Al$_{2}$Ca$_{2}$SiO$_{7}$ [P2$_{1}$] was studied in r2SCAN+SOC, where its valence-band spin splitting Δ$_{v}$ equals 0.00 meV and its energy separation of the spin-split conduction bands equals 0.00 meV.